First-principles data

According to PET-OMat-S (machine-learned potential), PdNi$_{3}$GeSi$_{3}$ in Pm has a bulk modulus K of 148 GPa.
At the PBE+D3(BJ) level, ordered Cd$_{0.5}$Zn$_{0.5}$Cl$_{2}$ in P2/m shows a bulk modulus K of 23 GPa.
At the PET-OMat-S+D3(BJ) (machine-learned potential) level, In2SeS in P-6m2 shows a bulk modulus K of 31 GPa.
According to SevenNet-0 (machine-learned potential), ordered Cd$_{0.5}$Zn$_{0.5}$SnO$_{3}$ in R3 has a bulk modulus K of 132 GPa.
According to SevenNet-0 (machine-learned potential), MgCdZn2O4 in P3m1 (P3m1 order with 30% unlike pairs) has a bulk modulus K of 114 GPa.
According to PET-OMat-S (machine-learned potential), WSMoO$_{9}$ in P2/m has a bulk modulus K of 154 GPa.
According to MACE-MPA-0 (machine-learned potential), ordered BiIn$_{0.5}$Ga$_{0.5}$O$_{3}$ in P$\bar{6}$m2 has a bulk modulus K of 134 GPa.
At the rVV10 level, rock-salt SnS in Fm$\bar{3}$m shows a bulk modulus K of 55 GPa. In experiments on SnS (alpha), the bulk modulus is 36.6 GPa.
At the PBE level, GePb$_{3}$ in P$\bar{4}$m2 shows a bulk modulus K of 30 GPa.
At the LDA level, Li$_{5}$InN$_{2}$Te in P4/mmm shows a bulk modulus K of 51 GPa.
At the PET-OMat-S (machine-learned potential) level, Ta$_{2}$Zr$_{3}$CN$_{4}$ in Amm2 shows a bulk modulus K of 248 GPa.
According to MACE-MPA-0 (machine-learned potential), FeCoNi$_{2}$B$_{2}$ in Fmm2 has a bulk modulus K of 243 GPa.